DFT results

## mono-F-terminated Si(111), one F per top-layer Si, etch step (*Si)3Si• + CHF3(g) → (*Si)3SiF + CHF2(g) (the dangling bond taking F from CHF3), surface unit cell of 1.15 nm²
rev-vdW-DF2//r2SCAN+rVV10 results
remark: r2SCAN+rVV10 missed its lab check on barriers; semilocal DFT tends to lower or remove radicals' barriers
Ea from the adsorbed state: 0.71 eV
energy of the TS referenced to the separated reactants: 0.53 eV
energy barrier of the back reaction from an intermediate: 0.88 eV
maximum energy climb along the path through desorption, from any state to a later one: 0.71 eV

## amorphous SiO2 with 4.1 OH per nm², reaction O-[C3H9Si]* + Ru(acac)3 → O-Ru(acac)2* + [C3H9Si]acac (Ru(acac)3 = tris(acetylacetonato)ruthenium) at a full inhibitor layer of (dimethylamino)trimethylsilane (bound by SiMe3(NMe2) + H* → SiC3H9* + C2H7N; 2.8 per nm²), less one molecule per cell,, 1.45 nm² cell
HSE06-D3(BJ)//r2SCAN+rVV10 results
remark: not checked against measurements; a higher saddle may lie on the way; crowded by its periodic images; one patch of a glass that a learned potential made; the slab has a lower form
activation barrier relative to the adsorbed state: 3.72 eV

## NH2/NH-terminated β-Si3N4(0001) (6.0 NH2/nm², 6.0 NH/nm²), etch step (*N)2(*NH)Si(CH3) + HF(g) + H2O(g) → (*N)2(*NH)SiF + CH4(g) + H2O(g) (HF replacing CH3, with H2O as the proton's relay), 1.50 nm² supercell
HSE06-D3(BJ)//r2SCAN+rVV10 results
remark: r2SCAN+rVV10 missed its lab check on barriers
Ea (from the adsorbed state): 2.14 eV
ΔE‡ measured from the separated reactants: 0.90 eV
activation barrier in the backward direction from an intermediate: 3.11 eV

## Si0.5Ge0.5(100)-(2×1) with one Cl per dimer atom, etch step Cl2(g) → Cl (near the surface, with no covalent bond to it) + Cl (on a further Si), with none of the surface's bonds parted (the first reaction of Cl2 near the Si-Si back bond of (*Si)SiCl3; once the site has reacted with 2 Cl2), surface unit cell of 1.22 nm²
RPBE//r2SCAN+rVV10 results
remark: r2SCAN+rVV10 missed its lab check on barriers; a higher saddle may lie on the way; a lower path may exist; another bond may react more easily; includes the strain of a crowded layer; one random arrangement of the alloy
Ea from the adsorbed state: 1.72 eV
energy of the TS referenced to the separated reactants: 1.85 eV
activation energy of the reverse reaction: 0.15 eV
effective activation energy Ea,eff (largest uphill climb from any state to a later one): 1.85 eV

## α-AlF3(01-12), six-coordinated site, ligand transfer F* + Hacac → acac* + HF, which hands acac to a top Al atom (originally bonded to 6 F), surface unit cell of 1.92 nm²
ωB97M-V//r2SCAN+rVV10 results
remark: r2SCAN+rVV10 missed its lab check on barriers; a lower path may exist; the barrier may be largely the molecule's release from another site
Ea from the adsorbed state: 2.16 eV
energy of the TS referenced to the separated reactants: -0.22 eV
activation energy of the reverse reaction, measured from the adsorbed products: 2.05 eV

## 2×1-reconstructed Si(001), otherwise H-terminated, reaction Si2H6(g) → SiH3* + SiH3* (dissociative adsorption; SiH3 goes to the P atom and SiH3 to the Si atom) at the two atoms of one dimer (bare Si and bare P), surface cell area 2.36 nm²
HSE06-D3(BJ)//r2SCAN+rVV10 with a ωB97M-V cluster correction results
remark: r2SCAN+rVV10 missed its lab check on barriers
Ea from the adsorbed state: 0.68 eV
apparent barrier referenced to separated reactants: 0.12 eV
maximum uphill energy along the reaction pathway, from any state to any later one: 0.68 eV

## bare W(110), reaction C6H6N* + H2O → aniline + OH* at a full inhibitor layer of aniline (bound by aniline → C6H6N* + ½ H2; 2.0 per nm²), 1.48 nm² cell
rev-vdW-DF2//r2SCAN+rVV10 results
remark: r2SCAN+rVV10 missed its lab check on layers' densities and losses; a higher saddle may lie on the way; includes a rearrangement of the surface; the saddle covers only part of the step; the top comes before the co-reactant splits
activation barrier relative to the adsorbed state: 0.59 eV

## OH-terminated α-Al2O3(0001) with a bridging-OH coverage of 15.3 per nm², reaction O-H* + RuCp2 → O-Ru(C5H5)* + CpH (first ligand exchange), surface cell area 1.37 nm²
HSE06-D3(BJ)//r2SCAN+rVV10 results
remark: r2SCAN+rVV10 missed its lab check on barriers; a lower path may exist
Ea from the adsorbed state: 3.77 eV
apparent barrier referenced to separated reactants: 2.84 eV
reverse reaction barrier relative to the adsorbed product state: 0.21 eV

## bare Ru(0001) surface, reaction SiHMe3 → SiMe3* + H* (dissociative adsorption), surface cell area 1.01 nm²
r2SCAN+rVV10 results
remark: this method missed its lab check on barriers; no saddle was found
ΔE‡ (from the start of the path): 0.00 eV

## NiAl(110) with 6.5 Cl per nm² on its terrace, etch step *NiCl + *Cl → NiCl2(g) (the Ni is an adatom, and takes Cl from the terrace), surface unit cell of 0.92 nm²
RPBE//r2SCAN+rVV10 results
remark: not checked against measurements
activation barrier: 0.10 eV

## clean (100)-oriented TiN surface, reaction [C2H6N]* + Mo(C6H6)2 → [C2H6N]Mo(C6H6)* + C6H6 at a full inhibitor layer of bis(dimethylamino)dimethylsilane (bound by SiMe2(NMe2)2 → SiC4H12N* + C2H6N*; 1.1 per nm²), 1.78 nm² surface unit cell
rev-vdW-DF2//r2SCAN+rVV10 results
remark: not checked against measurements; from a constrained structure, not a true saddle; its electronic state is in doubt; the true top may be higher
activation barrier relative to the adsorbed state: 2.11 eV

## bare (001) surface of monoclinic HfO2, etch step PF3(g) → F (on 2 Hf) + PF2 (on 1 Hf and 1 O) (PF3 breaking its P-F bond), surface unit cell of 1.06 nm²
HSE06-D3(BJ)//r2SCAN+rVV10 results
remark: not checked against measurements; the surface is metastable, as it has a lower form
Ea from the adsorbed state: 0.05 eV
energy of the TS referenced to the separated reactants: -0.71 eV
activation energy of the reverse reaction: 2.51 eV
effective activation energy Ea,eff (largest uphill climb from any state to a later one): 0.05 eV

## bare Cu(111), etch step Cl2(g) → 2 Cl (each on 3 Cu) (Cl2 breaking its Cl-Cl bond), 0.88 nm² cell
r2SCAN+rVV10 results
remark: not checked against measurements; no saddle was found
ΔE‡ relative to the initial state: 0.00 eV

## bare Mo(110) surface, reaction phenol → OPh* + H* (by O-H scission), 1.12 nm² surface unit cell
rev-vdW-DF2//r2SCAN+rVV10 results
remark: r2SCAN+rVV10 missed its lab check on barriers
activation barrier relative to the adsorbed state: 0.33 eV
transition-state energy referenced to the reactants at infinite separation: -2.35 eV

## clean Ge(100) surface in the p(2×2) buckled-dimer reconstruction, etch step NF3(g) → F (on 1 Ge) + NF2 (on 1 Ge) (NF3 breaking its N-F bond), surface unit cell of 1.28 nm²
r2SCAN+rVV10 results
remark: not checked against measurements
Ea from the adsorbed state: 0.15 eV
energy of the TS referenced to the separated reactants: -0.11 eV
activation energy of the reverse reaction: 3.14 eV
effective activation energy Ea,eff (largest uphill climb from any state to a later one): 0.15 eV

## otherwise H-passivated 4H-SiC(0001) surface with bilayer-high steps, reaction C2H2(g) → C2H2* (addition to dangling bonds; one C atom bonds to each site) at two neighbouring atoms of a step's edge (bare C and bare C), surface cell area 2.62 nm²
rev-vdW-DF2//r2SCAN+rVV10 results
remark: r2SCAN+rVV10 missed its lab check on barriers; a spin crossing wasn't calculated
Ea from the adsorbed state: 0.29 eV
apparent barrier referenced to separated reactants: 0.09 eV
activation energy of the reverse reaction: 4.26 eV
maximum uphill energy along the reaction pathway, from any state to any later one: 0.29 eV